Simulation summary

With r2SCAN molecular dynamics, we obtain for a PKA on the N sublattice of Si2N2O (disilicon dinitride oxide) (sinoite structure with c < b < a, coordination 3 Si, 200-atom supercell at 0 K, recoil ≈3° away from [-100], 76° from the nearest bond vector, path missing the N atom 3.9 Å ahead by 0.2 Å) (remark: this method missed its lab check in oxides; from the kinematics of one head-on collision with a free atom) an E_min of H ions to transfer E_d (any surviving defect) of 71.9 eV, an E_min of He ions to transfer E_d (any surviving defect) of 26.0 eV, an E_min of B ions to transfer E_d (any surviving defect) of 18.3 eV, an E_min of F ions to transfer E_d (any surviving defect) of 18.4 eV, an E_min of Ar ions to transfer E_d (any surviving defect) of 23.4 eV and an E_min of As ions to transfer E_d (any surviving defect) of 33.9 eV. With r2SCAN molecular dynamics, we obtain for a recoiling Sb atom in Sb2Te3 (tetradymite structure, bonded to 6 Te, 140-atom cell at 0 K, at r2SCAN+rVV10's lattice, kicked about 3° off [0001], 53° from pointing at a bonded neighbour, on a line that passes 2.2 Å from the Te atom 4.8 Å ahead) (remark: not checked against measurements; from the kinematics of one head-on collision with a free atom) an E_min of H ions to transfer E_d (any surviving defect) of 129 eV, an E_min of He ions to transfer E_d (any surviving defect) of 34.0 eV, an E_min of B ions to transfer E_d (any surviving defect) of 14.0 eV, an E_min of F ions to transfer E_d (any surviving defect) of 8.97 eV, an E_min of Ar ions to transfer E_d (any surviving defect) of 5.63 eV and an E_min of As ions to transfer E_d (any surviving defect) of 4.44 eV.